Computed values

At the r2SCAN+rVV10 level, one Ar atom in amorphous HfO2 (at one cell's bottleneck, in a ring of 5 Hf and 5 O atoms, centred 1.35 Å from the nearest atom of the undisturbed glass, closest contact Ar to O 2.39 Å) (remark: a learned potential made the glass; bonds of the glass change; a lower path may be missing) shows a length of the hop over the barrier of 1.9 Å, a largest net move of an atom of the glass in the hop over the barrier of 2.3 Å, a barrier of that single hop from its shallower side (at coarser settings) of 1.21 eV and a barrier of that single hop from its deeper side (at coarser settings) of 1.27 eV. According to ωB97M(2)//PBE0-D3(BJ), the gas-phase reaction Cu(dmamp) → Cu + dmamp (dmamp: 1-dimethylamino-2-methyl-2-propoxo) (remark: not checked against measurements) has a bond dissociation enthalpy at 298 K of 327.3 kJ/mol. At the RPBE//rev-vdW-DF2 level, the bond scission of adsorbed COOH that gives CO* and OH* on the Si-terminated (110) surface of Mo3Si (remark: not checked against measurements) shows a reaction energy (each species adsorbed separately) of -1.26 eV. According to HSE06 on r2SCAN geometries, a Ga atom (bonded to 4 O; 3.28 Å from the defect) at an O vacancy holding one H (charge -1; as H on metal; the missing O was bonded to 3 Ga; nearest metals Ga at 1.1 Å, Ga at 1.6 Å, Ga at 2.5 Å, Ga at 3.1 Å and Ga at 3.4 Å) in non-crystalline Ga2O3 (remark: such values missed their lab check; a learned potential made the glass; metals trap two of the electrons, and in HSE06 such forms are almost never as stable as charge +1) has a quadrupole coupling C_Q of ⁷¹Ga of 23.8 MHz. According to harmonic transition-state theory on optB88-vdW//rev-vdW-DF2, the CF3C(O)2CHC(O)CF(O)O* fragmentation step giving CF3C(O)2CHCO* + OCFO* on an Cu(111) slab (remark: the same calculation in rev-vdW-DF2 missed its lab check on barriers) has a log10 of the forward rate constant in s⁻¹ (200 °C) of 8.5, a log10 of the forward rate constant in s⁻¹ (300 °C) of 9.4, a log10 of the forward rate constant in s⁻¹ (400 °C) of 10.1 and a log10 of the backward rate constant in s⁻¹ (300 °C, per site at unit coverages) of -3.3. According to ωB97X-D3(BJ), gaseous SiCpCl3 (name: trichloro(cyclopentadienyl)silane) has a zero-point energy of 2.462 eV. At the transition-state theory on optB88-vdW//r2SCAN+rVV10 level, the reaction Hf(NMe2)4 → Hf(NMe2)3* + NMe2* (Hf(NMe2)4 = tetrakis(dimethylamido)hafnium) at a full inhibitor layer of hexanethiol (bound by HexSH → C6H13S* + ½ H2; 5.7 per nm²), less one molecule per cell, on bare ruthenium(0001) (in-plane cell area 1.57 nm², pressure of the gas 10 Pa) (remark: not checked against measurements; a structure isn't fully relaxed; from a constrained structure, not a true saddle; the final products' energy is unknown; with estimated vibrations) shows a log10 of the net rate per site in s⁻¹, ignoring competing reactions (150 °C) of -73.3, a log10 of the net rate per site in s⁻¹, ignoring competing reactions (250 °C) of -60.5 and a log10 of the net rate per site in s⁻¹, ignoring competing reactions (350 °C) of -51.9. According to harmonic transition-state theory on optB88-vdW//rev-vdW-DF2, the bond-breaking step MoBr2* → MoBr* + Br* on boron-precovered molybdenum (110), 23.2 B nm⁻² (surface cell area 1.12 nm²) (remark: the same calculation in rev-vdW-DF2 missed its lab check on clean surfaces' barriers; no saddle, as the path falls straight to the products) has a log10 of the forward rate constant in s⁻¹ (200 °C) of 12.4, a log10 of the forward rate constant in s⁻¹ (300 °C) of 12.4, a log10 of the forward rate constant in s⁻¹ (400 °C) of 12.4 and a log10 of the backward rate constant in s⁻¹ (300 °C, per site at unit coverages) of 8.8. According to GGA-PBEsol, antipolar orthorhombic (Pbca) ZrO2 with Sn on 37.5% of the cation sites (stress-free, one quasi-random Zr20Sn12O64 cell) (remark: not checked against measurements; the monoclinic phase is strongly distorted) has an energy relative to the monoclinic phase of 51.1 meV per formula unit. According to r2SCAN+rVV10, the reaction O-H* + WF6 → O-WF5* + HF at a full inhibitor layer of acetic acid (bound by AcOH + OH* → C2H3O2* + H2O; 5.4 per nm²) on a-Al2O3 slab with 7.2 surface OH per nm² (1.11 nm² supercell) (remark: not checked against measurements; an unconfirmed saddle; one patch of a glass that a learned potential made; the reference layer relaxed to a lower form; the slab has a lower form) has a transition-state energy (relative to the separated reactants) of 1.91 eV, an activation barrier (from the adsorbed state) of 2.47 eV and a shift of the transition-state energy by the inhibitor (inhibited less uninhibited surface, each at its best site) of 2.63 eV. According to r2SCAN-D4//ωB97X-D3(BJ), gas-phase SiH2(PH3) fragmenting into SiH(PH3) and atomic hydrogen (remark: not checked against measurements) has a bond dissociation energy at 0 K of 3.05 eV. At the RPBE//rev-vdW-DF2 level, CH3NH adsorbed on Al-terminated Al3Ti(110) (remark: the same calculation in rev-vdW-DF2 missed its lab check) shows a formation energy (against CH4(g), NH3(g) and H2(g)) of 0.50 eV. According to r2SCAN ΔSCF on r2SCAN+rVV10 geometries, an N atom (in C4H12NSi; bonded to 2 C and Si; accepting an H bond from O) of the adsorbed product of the step O-H* + SiH2(NEt2)2 → O-SiH2(NEt2)* + HNEt2 on α-cristobalite SiO2(101) with 4.9 single silanols per nm² (coverage 0.61 per nm²) (remark: not checked against measurements; the product may have lower forms) has a core-level N 1s binding-energy shift (relative to N bonded to 2 C and Si in gaseous SiH2(NEt2)2) of 0.90 eV, an initial-state part of the N 1s shift (relative to N bonded to 2 C and Si in gaseous SiH2(NEt2)2) of 1.48 eV and a final-state (screening) part of the N 1s shift (relative to N bonded to 2 C and Si in gaseous SiH2(NEt2)2) of -0.58 eV. At the r2SCAN+rVV10 level, polar orthorhombic (Pca21) ZrO2 with Gd on 12.5% of the cation sites and compensating vacancies on 3.12% of the O sites (stress-free, one quasi-random Zr28Gd4O62 cell, single domain, axis 1 the long one and 3 along the polarization as counted from fluorite) (remark: not checked against measurements; a more distorted form of the stress-free polar phase is lower) shows a piezoelectric constant e33 of -1.12 C/m², a piezoelectric constant e31 of -0.15 C/m², a piezoelectric constant e32 of -1.19 C/m², a piezoelectric constant e15 of 0.04 C/m² and a piezoelectric constant e24 of 0.84 C/m². According to DD-PBE0 on HSE06 geometries, Ir on the Ga site in indium gallium zinc oxide in P2/m (Ga and Zn ordered in rows, charge +3, spin 1/2, about Cs symmetry, nucleus: In with 6 O at 2.15 to 2.23 Å, 4.87 Å from the atom with the most spin) (remark: the isotropic part lacks core polarization) has an isotropic ¹¹⁵In hyperfine coupling a of -12.3 MHz and an axial ¹¹⁵In hyperfine coupling b (A∥ = a + 2b) of -0.18 MHz. At the rev-vdW-DF2 level, substitutional Ru at a top-layer Al site of the Al-terminated θ-CuAl2(001) surface (structural relaxation displaces ruthenium from the site) (remark: run without spin, though it may be magnetic) shows a height of Ru above the clean surface's top atoms of -0.37 Å, a displacement of Ru from the lattice site of 0.92 Å, a distance from Ru to the nearest Al of 2.44 Å, a distance from Ru to the nearest Cu of 2.83 Å, a Bader charge of Ru of -2.57 e and a largest displacement of a host atom of 0.83 Å.